Calculated properties

Calculations on the Si–Si complex (SiGa–SiGa) in zinc-blende GaP (charge 0, atom: Si with 3 P at 2.25 to 2.26 Å and 1 Si at 2.54 Å, part of the defect) with PBEsol ΔSCF on r2SCAN geometries (remark: such values missed their lab check; one k-point can split like atoms by about 0.3 eV; the frozen core may make Si's shifts 10 to 20% too large) yield a core-level Si 2p binding-energy shift (relative to Si on Ga's site at charge +1) of -1.24 eV. Calculations on the Fe interstitial (Fe_i) in 4H-SiC in No. 186 (4H polytype, charge +2, atom: Si with 4 C at 1.79 to 1.96 Å and 1 Fe at 2.11 Å, 2.1 Å from the defect) with HSE06 ΔSCF on r2SCAN geometries (remark: such values missed their lab check; the frozen core may make Si's shifts 10 to 20% too large) yield a core-level Si 2p binding-energy shift (relative to the same site in the perfect crystal) of 1.36 eV and a core-level Si 2p binding-energy shift (relative to the mean over Si's sites in the perfect crystal) of 1.38 eV. Calculations on a Si atom (bonded to 3 O at 1.62 to 1.64 Å and 1 Si at 2.42 Å; 1.4 Å from the defect's centre; 6.1 Å into the amorphous SiO2 from the interface) at an O vacancy (charge 0; 6.2 Å into the amorphous SiO2 from the interface) in a stack of monoclinic-phase (001) HfO2 on top of a-SiO2 with HSE06 ΔSCF (remark: atoms' shifts narrowly missed their lab check; one small model of the interface; the frozen core made Si's shifts 12% too large in test molecules) yield a core-level Si 2p binding-energy shift (relative to the same atom without the defect) of -0.69 eV. Calculations on a Si atom (bonded to 1 H at 1.48 Å and 3 Si at 2.31 to 2.33 Å; bonded to the added H; 2.1 Å into the Si from the interface) at a Si vacancy with added 3 H (charge +1; 3.3 Å into the Si from the interface) in a stack of SiO2/Si(001) (model 3) with HSE06 ΔSCF (remark: atoms' shifts narrowly missed their lab check; one small model of the interface; the frozen core made Si's shifts 12% too large in test molecules) yield a core-level Si 2p binding-energy shift (relative to the same atom without the defect) of 0.25 eV. Calculations on the Lu–Si complex (LuHf–SiHf) in monoclinic HfO2 in No. 14 (charge -1, atom: Si with 4 O at 1.63 to 1.71 Å, part of the defect) with r2SCAN ΔSCF (remark: such values missed their lab check; the frozen core may make Si's shifts 10 to 20% too large) yield a core-level Si 2p binding-energy shift (relative to Si on Hf's site at charge 0) of -0.34 eV, an initial-state part of the Si 2p shift (relative to Si on Hf's site at charge 0) of -0.38 eV and a final-state (screening) part of the Si 2p shift (relative to Si on Hf's site at charge 0) of 0.04 eV. Calculations on a Si atom (bonded to 1 H at 1.48 Å and 3 Si at 2.32 to 2.35 Å; bonded to the added H; 4.7 Å into the Si0.75Ge0.25 from the Si0.75Ge0.25/SiO2 interface at the channel's upper face) at N on Si's site with added H (charge 0; 3.2 Å into the Si0.75Ge0.25 from the Si0.75Ge0.25/SiO2 interface at the channel's upper face) in a stack of HfO2/SiO2 on strained Si0.75Ge0.25(001) lattice-matched in plane to Si with PBEsol ΔSCF on HSE06 geometries (remark: atoms' shifts narrowly missed their lab check; one small model of the interface; the alloy is an ordered stand-in; the frozen core made Si's shifts 12% too large in test molecules) yield a core-level Si 2p binding-energy shift (relative to the mean line inside the Si0.75Ge0.25 without the defect) of -0.18 eV, an initial-state part of the Si 2p shift (relative to the mean line inside the Si0.75Ge0.25 without the defect) of -0.39 eV and a final-state (screening) part of the Si 2p shift (relative to the mean line inside the Si0.75Ge0.25 without the defect) of 0.21 eV. With HSE06 ΔSCF on r2SCAN geometries, we obtain for the Sn–Te complex (SnSi–TeSi) in diamond cubic Si (charge 0, atom: Si with 3 Si at 2.33 to 2.34 Å and 1 Te at 2.63 Å, 2.6 Å from the defect) (remark: such values missed their lab check; one k-point can split like atoms by about 0.3 eV; the frozen core may make Si's shifts 10 to 20% too large; less sure, as charge may have moved towards the hole) a core-level Si 2p binding-energy shift (relative to the perfect crystal) of 0.17 eV. With HSE06 ΔSCF, we obtain for a Si atom (bonded to 2 Si at 2.37 to 2.49 Å and 1 Ge at 2.44 Å; 1.9 Å from the defect's centre; 3.6 Å into the Si0.5Ge0.5 from the interface) at a Si vacancy (charge -2; 4.9 Å into the Si0.5Ge0.5 from the interface) in a stack of coherent epitaxial Si0.5Ge0.5 film on Si(001) (remark: atoms' shifts narrowly missed their lab check; one small model of the interface; the frozen core made Si's shifts 12% too large in test molecules) a core-level Si 2p binding-energy shift (relative to the mean line inside the Si0.5Ge0.5 without the defect) of -0.32 eV. With HSE06 ΔSCF, we obtain for a Si atom (bonded to 1 O at 1.60 Å, 2 N at 1.72 to 1.76 Å and 1 Si at 2.59 Å; 1.4 Å from the defect's centre; 1.6 Å into the amorphous Si2N2O from the interface) at an O vacancy (charge 0; 2.8 Å into the amorphous Si2N2O from the interface) in a stack of (001)Si/Si2N2O structure (remark: atoms' shifts narrowly missed their lab check; one small model of the interface; the frozen core made Si's shifts 12% too large in test molecules) a core-level Si 2p binding-energy shift (relative to the same atom without the defect) of -0.45 eV. With r2SCAN ΔSCF on HSE06 geometries, we obtain for a Si atom (bonded to 3 O at 1.62 to 1.65 Å and 1 Si at 2.36 Å; 1.2 Å from the defect's centre; 5.0 Å into the amorphous SiO2 from the interface at the N face (000-1) of GaN) at an O vacancy (charge 0; 4.1 Å into the amorphous SiO2 from the interface at the N face (000-1) of GaN) in a stack of SiO2/GaN (polar faces) (remark: atoms' shifts narrowly missed their lab check; one small model of the interface; the frozen core made Si's shifts 12% too large in test molecules) a core-level Si 2p binding-energy shift (relative to the same atom without the defect) of -0.79 eV. With r2SCAN ΔSCF on HSE06 geometries, we obtain for a Si atom (bonded to 4 O at 1.61 to 1.75 Å; 2.5 Å from the defect's centre; 4.6 Å into the amorphous SiO2 from the interface at the Si face (0001) of 4H-SiC) at an O vacancy (charge +1; spin moment 1 μB; 5.4 Å into the amorphous SiO2 from the interface at the C face (000-1) of 4H-SiC) in a stack of nitrided SiO2 on the polar faces of 4H-SiC (remark: atoms' shifts narrowly missed their lab check; one small model of the interface; the mean of any spin-split line; the carrier is trapped on other atoms nearby; the frozen core made Si's shifts 12% too large in test molecules; not converged with the cell's size) a core-level Si 2p binding-energy shift (relative to the same atom without the defect) of 1.34 eV. Calculations on a Si atom (bonded to 1 O at 1.66 Å, 1 Ge at 2.32 Å and 2 Si at 2.32 to 2.61 Å; 1.4 Å from the defect's centre; 0.9 Å into the Si0.5Ge0.5 from the interface) at an O vacancy (charge 0; 0.4 Å into the Si0.5Ge0.5 from the interface) in a stack of SiO2 on (001)-oriented Si0.5Ge0.5 strained to match the silicon lattice with PBEsol ΔSCF on HSE06 geometries (remark: atoms' shifts narrowly missed their lab check; one small model of the interface; the alloy is an ordered stand-in; the frozen core made Si's shifts 12% too large in test molecules) yield a core-level Si 2p binding-energy shift (relative to the mean line inside the Si0.5Ge0.5 without the defect) of 0.77 eV, an initial-state part of the Si 2p shift (relative to the mean line inside the Si0.5Ge0.5 without the defect) of 0.55 eV and a final-state (screening) part of the Si 2p shift (relative to the mean line inside the Si0.5Ge0.5 without the defect) of 0.22 eV. Calculations on a Si atom (bonded to 3 O at 1.63 to 1.65 Å and 1 Si at 2.50 Å; 1.2 Å from the defect's centre; 3.8 Å into the amorphous SiO2 from the interface) at an O vacancy (charge 0; 2.9 Å into the amorphous SiO2 from the interface) in a stack of amorphous Al2O3 on amorphous SiO2 with PBEsol ΔSCF on HSE06 geometries (remark: atoms' shifts narrowly missed their lab check; one small model of the interface; the frozen core made Si's shifts 12% too large in test molecules) yield a core-level Si 2p binding-energy shift (relative to the mean line inside the amorphous SiO2 without the defect) of -0.53 eV, an initial-state part of the Si 2p shift (relative to the mean line inside the amorphous SiO2 without the defect) of 0.08 eV and a final-state (screening) part of the Si 2p shift (relative to the mean line inside the amorphous SiO2 without the defect) of -0.61 eV. With HSE06 ΔSCF, we obtain for a Si atom (bonded to 3 O at 1.62 to 1.63 Å and 1 Si at 2.55 Å; 1.3 Å from the defect's centre; 5.3 Å into the amorphous SiO2 from the other interface) at an O vacancy (charge 0; 5.5 Å into the amorphous SiO2 from the interface) in a stack of SiO2 on (110)-oriented Si0.75Ge0.25 strained to match the silicon lattice (remark: atoms' shifts narrowly missed their lab check; one small model of the interface; the frozen core made Si's shifts 12% too large in test molecules) a core-level Si 2p binding-energy shift (relative to the same atom without the defect) of -0.56 eV. Calculations on a Si atom (bonded to 4 N at 1.70 to 1.80 Å; 1.8 Å from the defect's centre; 2.6 Å into the amorphous Si3N4 from the interface at the Ga face (0001) of GaN) at an N dangling bond (backed by two Si) (charge -1; 3.2 Å into the amorphous Si3N4 from the interface at the Ga face (0001) of GaN) in a stack of Si3N4 on the polar faces of GaN with r2SCAN ΔSCF on HSE06 geometries (remark: atoms' shifts narrowly missed their lab check; one small model of the interface; the defect has rebonded away from its first site; the frozen core made Si's shifts 12% too large in test molecules) yield a core-level Si 2p binding-energy shift (relative to the mean line inside the amorphous Si3N4 without the defect) of -0.64 eV. Calculations on a Si atom (bonded to 4 O at 1.58 to 1.70 Å; 2.3 Å from the defect's centre; 0.9 Å into the amorphous SiO2 from the interface) at interstitial H (charge +1; 1.7 Å into the amorphous SiO2 from the interface) in a stack of Hf0.5Zr0.5O2 on SiO2 (both amorphous) with r2SCAN ΔSCF on HSE06 geometries (remark: atoms' shifts narrowly missed their lab check; one small model of the interface; the frozen core made Si's shifts 12% too large in test molecules) yield a core-level Si 2p binding-energy shift (relative to the mean line inside the amorphous SiO2 without the defect) of -0.07 eV. Calculations on a Si atom (bonded to 1 O at 1.65 Å and 3 Si at 2.37 to 2.49 Å; 1.3 Å from the defect's centre; 0.4 Å into the Si from the Si/SiO2 interface at the channel's upper face) at an O vacancy (charge 0; 0.1 Å into the amorphous SiO2 from the Si/SiO2 interface at the channel's upper face) in a stack of HfO2/SiO2 (IL)/Si(001) with PBEsol ΔSCF on HSE06 geometries (remark: atoms' shifts narrowly missed their lab check; one small model of the interface; the frozen core made Si's shifts 12% too large in test molecules) yield a core-level Si 2p binding-energy shift (relative to the mean line inside the Si without the defect) of 1.07 eV, an initial-state part of the Si 2p shift (relative to the mean line inside the Si without the defect) of 0.79 eV and a final-state (screening) part of the Si 2p shift (relative to the mean line inside the Si without the defect) of 0.28 eV. With PBEsol ΔSCF on r2SCAN geometries, we obtain for the Si–Te complex (SiAl–TeAs) in zinc-blende AlAs in No. 216 (charge 0, atom: Si with 3 As at 2.41 Å and 3 Al at 2.93 to 2.94 Å, part of the defect) (remark: such values missed their lab check; one k-point can split like atoms by about 0.3 eV; the frozen core may make Si's shifts 10 to 20% too large) a core-level Si 2p binding-energy shift (relative to Si on Al's site at charge +1) of -1.41 eV. Calculations on a Si atom (bonded to 3 O at 1.66 to 1.69 Å and 1 Zr at 3.09 Å; 1.4 Å from the defect's centre; 0.2 Å into the amorphous SiO2 from the SiO2/Hf0.5Zr0.5O2 interface nearest the channel's lower face) at an O vacancy (charge 0; 0.9 Å into the amorphous Hf0.5Zr0.5O2 from the SiO2/Hf0.5Zr0.5O2 interface nearest the channel's lower face) in a stack of Hf0.5Zr0.5O2/SiO2 (IL)/Si(001) with PBEsol ΔSCF on HSE06 geometries (remark: atoms' shifts narrowly missed their lab check; one small model of the interface; a final state kept from drawing electrons into an empty level; the frozen core made Si's shifts 12% too large in test molecules; includes this model's interface dipole) yield a core-level Si 2p binding-energy shift (relative to the mean line inside the Si without the defect) of 2.09 eV, an initial-state part of the Si 2p shift (relative to the mean line inside the Si without the defect) of 0.97 eV and a final-state (screening) part of the Si 2p shift (relative to the mean line inside the Si without the defect) of 1.12 eV. With r2SCAN ΔSCF on HSE06 geometries, we obtain for a Si atom (bonded to 3 N at 1.75 to 1.85 Å and 2 Si at 2.28 to 2.48 Å; 1.3 Å from the defect's centre; 4.7 Å into the amorphous Si3N4 from the interface at the N face (000-1) of Al0.25Ga0.75N) at an N vacancy (charge -1; 5.3 Å into the amorphous Si3N4 from the interface at the N face (000-1) of Al0.25Ga0.75N) in a stack of Si3N4/Al0.25Ga0.75N (polar faces) (remark: atoms' shifts narrowly missed their lab check; one small model of the interface; the frozen core made Si's shifts 12% too large in test molecules) a core-level Si 2p binding-energy shift (relative to the same atom without the defect) of -1.70 eV. Calculations on a Si atom (bonded to 2 O at 1.66 to 1.76 Å, 1 N at 1.93 Å and 1 Ti at 2.56 Å; 2.9 Å from the defect's centre; 2.0 Å into the amorphous SiO2 from the electrode's outer plane) at H on O's site (2.0 Å into the amorphous SiO2 from the electrode's outer plane) in a stack of amorphous SiO2 film with TiN(001) top and bottom electrodes and 1.7 × 10¹⁴ cm⁻² of extra oxygen with PBEsol ΔSCF on r2SCAN geometries (remark: atoms' shifts narrowly missed their lab check; one small model of the interface; the frozen core made Si's shifts 12% too large in test molecules) yield a core-level Si 2p binding-energy shift (relative to the same atom without the defect) of -1.39 eV, an initial-state part of the Si 2p shift (relative to the same atom without the defect) of -0.73 eV and a final-state (screening) part of the Si 2p shift (relative to the same atom without the defect) of -0.66 eV. With HSE06 ΔSCF on r2SCAN geometries, we obtain for the Cu–Si complex (CuGa–SiGa) in zinc-blende GaAs in No. 216 (charge -1, atom: Si with 4 As at 2.37 to 2.41 Å, part of the defect) (remark: such values missed their lab check; one k-point can split like atoms by about 0.3 eV; the frozen core may make Si's shifts 10 to 20% too large) a core-level Si 2p binding-energy shift (relative to Si on Ga's site at charge +1) of -0.60 eV. With PBEsol ΔSCF on r2SCAN geometries, we obtain for the F–La complex (FO–LaZr) in zircon (ZrSiO4) (charge 0, atom: Si with 3 O at 1.59 Å and 1 F at 1.65 Å, 1.7 Å from the defect) (remark: such values missed their lab check; the frozen core may make Si's shifts 10 to 20% too large) a core-level Si 2p binding-energy shift (relative to the perfect crystal) of 0.88 eV. Calculations on a Si atom (bonded to 4 Si at 2.35 Å; 2.7 Å from the defect's centre; 7.1 Å into the Si from the Si/SiO2 interface at the channel's lower face) at interstitial H (charge -1; 7.4 Å into the Si from the Si/SiO2 interface at the channel's lower face) in a stack of ZrO2/SiO2 on Si(001) with HSE06 ΔSCF (remark: atoms' shifts narrowly missed their lab check; one small model of the interface; the frozen core made Si's shifts 12% too large in test molecules) yield a core-level Si 2p binding-energy shift (relative to the same atom without the defect) of -0.48 eV. Calculations on a Si atom (bonded to 1 H at 1.68 Å, 3 Si at 2.33 to 2.34 Å and 1 Ge at 2.57 Å; bonded to the added H; 7.8 Å into the Si0.75Ge0.25 from the other interface) at interstitial H (charge -1; 7.8 Å into the Si0.75Ge0.25 from the interface) in a stack of coherent epitaxial Si0.75Ge0.25 film on Si(001) with r2SCAN ΔSCF on HSE06 geometries (remark: atoms' shifts narrowly missed their lab check; one small model of the interface; the frozen core made Si's shifts 12% too large in test molecules) yield a core-level Si 2p binding-energy shift (relative to the mean line inside the Si0.75Ge0.25 without the defect) of -0.41 eV.